Computed values

compound  symmetry  functional  result
PtIrNi2Si4  No. 6  PBEsol  near-Fermi-level density of states (DOS, window half-width ≈ 0.2 eV) 0.266 states/eV per atom
AuAg3  No. 166  SCAN  near-Fermi-level density of states (DOS, window half-width ≈ 0.2 eV) 0.258 states/eV per atom; mean Fermi velocity ⟨v_F⟩ 13.47 10⁵ m/s